Calculated properties

At the r2SCAN-D4/SMD//B3LYP-D4 level, the HF-mediated splitting of the Y–O bond in the Y(OH)2(H2O)-OSi(OH)3 cluster model of yttrium silicate in aqueous media (1 M etchant, 3 more waters treated explicitly, bond from the metal to the incoming group forms first) (remark: this method missed its lab check; the change with temperature is unreliable; the metal has fewer neighbors than in many solids, so may react far more easily than its film; the metal may hold too few waters; ωB97M-V's barriers on metals are below measured ones; forms with a further bridge, which can be much lower, were left out) shows a log10 of the Eyring rate per bond in s⁻¹ (80 °C, 1 mol/L of etchant) of 8.4.

According to LC-ωPBE-D3(BJ)/SMD//B3LYP-D4, hydrolytic Si–N scission mediated by aqueous H3PO4 in a Si(NHSiH3)2(NH2)-NHSiH3 cluster representing silicon nitride (with 3 extra explicit water molecules and 1 M etchant, via an associative route) (remark: this method missed its lab check; the change with temperature is unreliable; another of the molecules may react from a side branch more easily; ωB97M-V's Si-N barriers are far below those from measured etch rates) has a log10 of the Eyring rate per bond in s⁻¹ (80 °C, 1 mol/L of etchant) of 6.5.

According to PBE0-D3(BJ)/SMD//B3LYP-D4, Si–Si bond oxidation by H2O2 in the presence of HCl in water (SiH(SiH3)(OH)-SiH3 cluster model of Si) (microsolvated by 3 additional waters, 1 M etchant with its components preassociated, oxidation via a stepwise route) (remark: this method missed its lab check; the change with temperature is unreliable) has a log10 of the Eyring rate per bond in s⁻¹ (80 °C, 1 mol/L of preassociated etchant) of -2.8.

According to PBE0-D3(BJ)/SMD//B3LYP-D4, the scission by aqueous OH⁻ of the W–N bond in a WO2(OH)-NHWO2OH cluster modeling the oxidized surface of tungsten nitride (hydrolysis in 1 M etchant with 3 extra explicit solvent waters) (remark: this method missed its lab check; the change with temperature is unreliable; the metal has fewer neighbors than in many solids, so may react far more easily than its film; the metal may hold too few waters; ωB97M-V's barriers on metals are below measured ones; forms with a further bridge, which can be much lower, were left out) has a log10 of the Eyring rate per bond in s⁻¹ (80 °C, 1 mol/L of etchant) of 11.6.

At the r2SCAN-D4/SMD//B3LYP-D4 level, Si-Ge bond breaking by HF(aq) plus H3O⁺(aq) in SiGe modeled as a SiH3-GeH3 cluster (microsolvated by 3 additional H2O, c(preassociated etchant) = 1 mol/L, direct path without an adduct) (remark: this method missed its lab check; the change with temperature is unreliable; ωB97M-V's barriers for Ge and SiGe are far above those from measured etch rates) shows a log10 of the Eyring rate per bond in s⁻¹ (80 °C, 1 mol/L of preassociated etchant) of -5.9.

At the r2SCAN-D4/SMD//B3LYP-D4 level, Si–Si bond cleavage by aqueous NH2O⁻ at the (100)-like Si(OH)2-Si edge site of the H-terminated Si10 cage cluster (with 3 extra explicit water molecules and 1 M etchant, via an associative route) (remark: this method missed its lab check; the change with temperature is unreliable) shows a log10 of the Eyring rate per bond in s⁻¹ (80 °C, 1 mol/L of etchant) of 6.2.

According to r2SCAN-D4/SMD//B3LYP-D4, the aqueous cleavage of the Ge-O bond of Ge(OH)3-OGe(OH)3 (a cluster model of GeO2) by HF (no further explicit waters, etchant at 1 mol/L, associative path) (remark: this method missed its lab check; the change with temperature is unreliable) has a log10 of the Eyring rate per bond in s⁻¹ (80 °C, 1 mol/L of etchant) of 3.4.

According to PBE0-D3(BJ)/SMD//B3LYP-D4, the aqueous cleavage of the Si-H bond of Si(OSiH3)2(SiH3)-H (a cluster model of silicon's native oxide) by F⁻ with NH4⁺ (associative mechanism, 3 additional explicit waters, preformed etchant complex at 1 mol/L) (remark: this method missed its lab check; the change with temperature is unreliable) has a log10 of the Eyring rate per bond in s⁻¹ (80 °C, 1 mol/L of preassociated etchant) of 2.8.

According to LC-ωPBE-D3(BJ)/SMD//B3LYP-D4, the aqueous cleavage of the Si-O bond of Si(CH3)2-O in the ring Si(CH3)2O(SiH2O) (a cluster model of a low-k organosilicate) by HF with H3O⁺ (associative mechanism, 3 additional explicit waters, preformed etchant complex at 1 mol/L) (remark: this method missed its lab check; the change with temperature is unreliable) has a log10 of the Eyring rate per bond in s⁻¹ (80 °C, 1 mol/L of preassociated etchant) of 5.0.

At the PBE0-D3(BJ)/SMD//B3LYP-D4 level, the breaking of the Si–O bond by aqueous HF in a Si(OH)3-OSi(NH2)3 cluster representing silicon oxynitride (with 3 extra explicit water molecules and 1 M etchant, via an associative route) (remark: this method missed its lab check; the change with temperature is unreliable) shows a log10 of the Eyring rate per bond in s⁻¹ (80 °C, 1 mol/L of etchant) of 5.5.

At the r2SCAN-D4/SMD//B3LYP-D4 level, the oxidation of the Ge–H bond in the Ge cluster model GeH2(GeH3)-H by H2SO5 in aqueous solution (3 extra explicit H2O, preassociated etchant at 1 mol/L, concerted oxidation) (remark: this method missed its lab check; the change with temperature is unreliable; B3LYP-D4 and ωB97M-V disagree, so the saddle may be misplaced; ωB97M-V's barriers for Ge and SiGe are far above those from measured etch rates) shows a log10 of the Eyring rate per bond in s⁻¹ (80 °C, 1 mol/L of preassociated etchant) of 2.5 and a log10 of the Eyring rate per bond in s⁻¹ (130 °C, 1 mol/L of preassociated etchant) of 2.8.

According to r2SCAN-D4/SMD//B3LYP-D4, the aqueous cleavage of the Si-O bond of SiH2(SiH3)-OH (a cluster model of silicon) by F⁻ (with 3 extra explicit water molecules and 1 M etchant, via an associative route) (remark: this method missed its lab check; rough, as its top isn't a saddle) has a log10 of the Eyring rate per bond in s⁻¹ (25 °C, 1 mol/L of etchant) of -1.5.

According to PBE0-D3(BJ)/SMD//B3LYP-D4, aqueous F⁻ ring opening of SiH2(SiH2)5 at the SiH2-SiH2 Si-Si bond (cluster representation of a-Si) (with 3 extra explicit water molecules and 1 M etchant, via an associative route) (remark: this method missed its lab check; the change with temperature is unreliable) has a log10 of the Eyring rate per bond in s⁻¹ (80 °C, 1 mol/L of etchant) of -3.7.

At the PBE0-D3(BJ)/SMD//B3LYP-D4 level, HCl attack on an In(OH)F(H2O)-NHIn(OH)2(H2O) cluster representing InN with In–N bond rupture in aqueous medium (with 3 extra waters treated explicitly, 1 mol L⁻¹ preassembled etchant, metal first coordinates the incoming group) (remark: this method missed its lab check; the change with temperature is unreliable; the metal has fewer neighbors than in many solids, so may react far more easily than its film; the metal may hold too few waters; ωB97M-V's barriers on metals are below measured ones; forms with a further bridge, which can be much lower, were left out) shows a log10 of the Eyring rate per bond in s⁻¹ (80 °C, 1 mol/L of preassociated etchant) of 3.9.

At the DLPNO-CCSD(T)/CBS//B3LYP-D4 plus ωB97M-V/SMD solvation level, the aqueous cleavage of the Si-Si bond of SiF3-SiH2CH3 (a cluster model of carbon-doped silicon) by water (3 further explicit waters, in pure water, associative path) (remark: this method missed its lab check; the change with temperature is unreliable; a lower path may exist) shows a log10 of the Eyring rate per bond in s⁻¹ (80 °C, in pure water) of -10.1 and a log10 of the Eyring rate per bond in s⁻¹ (160 °C, in pure water) of -7.5.

According to LC-ωPBE-D3(BJ)/SMD//B3LYP-D4, the aqueous cleavage of the Si-C bond of Si(OSiH3)2(OH)-CH3 (a cluster model of a low-k organosilicate) by two HF (3 further explicit waters, etchant at 1 mol/L, its parts already together, associative path) (remark: this method missed its lab check; the change with temperature is unreliable) has a log10 of the Eyring rate per bond in s⁻¹ (80 °C, 1 mol/L of preassociated etchant) of -15.2.

According to r2SCAN-D4/SMD//B3LYP-D4, the Ge–H bond of the SiGe model cluster Ge(SiH3)3–H oxidized by aqueous H2O2 in the presence of F⁻ (3 extra explicit H2O, preassociated etchant at 1 mol/L, concerted oxidation) (remark: this method missed its lab check; the change with temperature is unreliable; B3LYP-D4 and ωB97M-V disagree, so the saddle may be misplaced; ωB97M-V's barriers for Ge and SiGe are far above those from measured etch rates) has a log10 of the Eyring rate per bond in s⁻¹ (80 °C, 1 mol/L of preassociated etchant) of -1.2.

According to ωB97M-V/C-PCM//B3LYP-D4, rupture of the silicon–oxygen bond of the low-k organosilicate model compound Si(CH3)(OH)2-OSi(OH)3 by the H2PO4⁻ anion in an aqueous medium (with 3 extra explicit water molecules and 1 M etchant, via an associative route) (remark: this method missed its lab check; the change with temperature is unreliable) has a log10 of the Eyring rate per bond in s⁻¹ (80 °C, 1 mol/L of etchant) of -0.6 and a log10 of the Eyring rate per bond in s⁻¹ (160 °C, 1 mol/L of etchant) of 1.0.

At the LC-ωPBE-D3(BJ)/SMD//B3LYP-D4 level, the aqueous oxidation of the Si-Sb bond of Si(OH)3-SbH2 (a cluster model of antimony-doped silicon) by H2O2 (3 extra explicit H2O, [etchant] = 1 M, multistep oxidation pathway) (remark: this method missed its lab check; the change with temperature is unreliable) shows a log10 of the Eyring rate per bond in s⁻¹ (80 °C, 1 mol/L of etchant) of -6.7.

According to r2SCAN-D4/SMD//B3LYP-D4, Ge-O bond breaking by H3PO4(aq) in a cluster model of germanium (Ge(GeH3)3-OH) (with 3 extra explicit water molecules and 1 M etchant, via an associative route) (remark: this method missed its lab check; the change with temperature is unreliable; rough, as its top isn't a saddle) has a log10 of the Eyring rate per bond in s⁻¹ (80 °C, 1 mol/L of etchant) of 3.6.

At the PBE0-D3(BJ)/SMD//B3LYP-D4 level, the aqueous-phase oxidation of Si(OH)3-Ge(SiH3)3 (a cluster representing SiGe) at the Si-Ge bond by the HO2⁻ ion (3 extra explicit H2O, [etchant] = 1 M, multistep oxidation pathway) (remark: this method missed its lab check; the change with temperature is unreliable; another path, with a much lower barrier, may be taken instead; ωB97M-V's barriers for Ge and SiGe are far above those from measured etch rates) shows a log10 of the Eyring rate per bond in s⁻¹ (80 °C, 1 mol/L of etchant) of 6.7.

According to ωB97M-V/C-PCM//B3LYP-D4, the aqueous cleavage of the Si-Ge bond of SiH2(GeH3)-GeH3 (a cluster model of SiGe) by HF2⁻ (no further explicit waters, etchant at 1 mol/L, associative path) (remark: this method missed its lab check; the change with temperature is unreliable; with so few waters the barrier may be far off; ωB97M-V's barriers for Ge and SiGe are far above those from measured etch rates) has a log10 of the Eyring rate per bond in s⁻¹ (80 °C, 1 mol/L of etchant) of 3.1.

At the LC-ωPBE-D3(BJ)/SMD//B3LYP-D4 level, the aqueous cleavage of the Si-H bond of Si-H at a corner of a ten-atom cage cut from silicon and capped with H, as on a (111) face (a cluster model of silicon) by F⁻ with NH4⁺ (associative mechanism, 3 additional explicit waters, preformed etchant complex at 1 mol/L) (remark: this method missed its lab check; the change with temperature is unreliable) shows a log10 of the Eyring rate per bond in s⁻¹ (80 °C, 1 mol/L of preassociated etchant) of -9.3.

According to PBE0-D3(BJ)/SMD//B3LYP-D4, the splitting of Ge(OH)3-OSiH3 (model cluster for the oxide of SiGe) at its Ge–O bond with OH⁻ as the etchant in aqueous medium (with 4 extra explicit water molecules and 1 M etchant, via an associative route) (remark: this method missed its lab check; the change with temperature is unreliable) has a log10 of the Eyring rate per bond in s⁻¹ (80 °C, 1 mol/L of etchant) of 8.5.

At the ωB97M-V/C-PCM//B3LYP-D4 level, Ge-Si bond breaking by HF(aq) plus H3O⁺(aq) in SiGe modeled as a GeH3-SiH3 cluster (microsolvated by 3 additional H2O, c(preassociated etchant) = 1 mol/L, direct path without an adduct) (remark: this method missed its lab check; the change with temperature is unreliable; ωB97M-V's barriers for Ge and SiGe are far above those from measured etch rates) shows a log10 of the Eyring rate per bond in s⁻¹ (80 °C, 1 mol/L of preassociated etchant) of -19.3.

According to LC-ωPBE-D3(BJ)/SMD//B3LYP-D4, the aqueous-phase reaction of F⁻ with the hafnium silicate model cluster SiF3–OHf(OH)3 that breaks the Si–O bond (with 3 extra explicit water molecules and 1 M etchant, via an associative route) (remark: this method missed its lab check; the change with temperature is unreliable; the metal has fewer neighbors than in many solids, so may react far more easily than its film; the metal may hold too few waters; forms with a further bridge, which can be much lower, were left out) has a log10 of the Eyring rate per bond in s⁻¹ (80 °C, 1 mol/L of etchant) of 6.8.

According to PBE0-D3(BJ)/SMD//B3LYP-D4, the aqueous cleavage of the Si-Sb bond of Si(OH)3-SbH2 (a cluster model of antimony-doped silicon) by HF (with 3 extra explicit water molecules and 1 M etchant, via an associative route) (remark: this method missed its lab check; the change with temperature is unreliable) has a log10 of the Eyring rate per bond in s⁻¹ (80 °C, 1 mol/L of etchant) of 3.2.

According to ωB97M-V/C-PCM//B3LYP-D4, HF attack on an In(OH)F(H2O)-OIn(OH)2(H2O) cluster representing In2O3 with In–O bond rupture in aqueous medium (1 M etchant, 3 more waters treated explicitly, bond from the metal to the incoming group forms first) (remark: this method missed its lab check; the change with temperature is unreliable; the metal has fewer neighbors than in many solids, so may react far more easily than its film; the metal may hold too few waters; ωB97M-V's barriers on metals are below measured ones; forms with a further bridge, which can be much lower, were left out) has a log10 of the Eyring rate per bond in s⁻¹ (80 °C, 1 mol/L of etchant) of 5.5.

According to r2SCAN-D4/SMD//B3LYP-D4, the H3O⁺-promoted hydrolysis of the Si–N bond of the Si3N4 model cluster SiF3-NHSiF3 in water (with 3 extra explicit water molecules and 1 M etchant, via an associative route) (remark: this method missed its lab check; the change with temperature is unreliable; probably too high, as the hydronium must stay beside the bond; ωB97M-V's Si-N barriers are far below those from measured etch rates) has a log10 of the Eyring rate per bond in s⁻¹ (80 °C, 1 mol/L of etchant) of 5.1 and a log10 of the Eyring rate per bond in s⁻¹ (160 °C, 1 mol/L of etchant) of 4.7.

At the ωB97M-V/C-PCM//B3LYP-D4 level, the Si(OH)3-CH2F cluster (modelling a low-k film, as deposited or after a plasma) undergoing Si-C bond cleavage by OH⁻ in water (with 3 extra explicit water molecules and 1 M etchant, via an associative route) (remark: this method missed its lab check; the change with temperature is unreliable) shows a log10 of the Eyring rate per bond in s⁻¹ (80 °C, 1 mol/L of etchant) of -1.2.

According to r2SCAN-D4/SMD//B3LYP-D4, neutral aqueous hydrolysis of Ge(SiH3)(OH)2–SiH3 (a cluster mimicking SiGe) at the Ge–Si bond (microsolvated by 6 additional waters, in pure water, direct adduct-free channel) (remark: this method missed its lab check; the change with temperature is unreliable; ωB97M-V's barriers for Ge and SiGe are far above those from measured etch rates) has a log10 of the Eyring rate per bond in s⁻¹ (80 °C, in pure water) of -9.3 and a log10 of the Eyring rate per bond in s⁻¹ (160 °C, in pure water) of -7.1.

According to PBE0-D3(BJ)/SMD//B3LYP-D4, aqueous Ge-Si oxidation by CH3CO3H (SiGe cluster model: GeH(SiH3)2-SiH3) (single-step oxidation in 1 M etchant, 3 extra water molecules treated explicitly) (remark: this method missed its lab check; the change with temperature is unreliable; ωB97M-V's barriers for Ge and SiGe are far above those from measured etch rates) has a log10 of the Eyring rate per bond in s⁻¹ (80 °C, 1 mol/L of etchant) of -2.4.